DFT results

formula  space group  system  functional  remark  result  measured
HfCoNi  #115  superlattice with 2/2 periodicity  PBE  -  mean density of states in a window of roughly ±0.4 eV centred on E_F 1.045 states/eV per atom; spin polarization near E_F -22.01 %; largest atomic spin magnetic moment 0.565 μ_B  -
bismuth(III) selenide (Bi2Se3)  -  two-dimensional crystal, bilayer, 180° twist, Se on top of Bi  PBE+D4  -  ionization energy 5.6 eV  -
B2 rubidium chloride  -  -  LDA  -  isotropic shear modulus μ (Hill approximation) 15.47 GPa; Young's modulus (Voigt–Reuss–Hill average) 38.94 GPa; stiffness matrix element C11 52.59 GPa; stiffness matrix element C12 14.07 GPa; stiffness matrix element C44 13.35 GPa; VRH Poisson's ratio 0.259  RbCl (cubic, Fm-3m): Young's modulus 21 GPa (polycrystal, 293 K); RbCl (rock salt, Fm-3m): shear modulus 7.73 GPa (300 K, Hill average from single-crystal stiffnesses, ultrasonic pulse), Poisson's ratio 0.299 (298 K, Hill average from single-crystal stiffnesses, ultrasonic pulse)
molybdenum disulphide (MoS2)  -  two-dimensional crystal, bilayer, 0° twist, S at the hollow site  MS2  doubtful  ionization energy 5.5 eV  -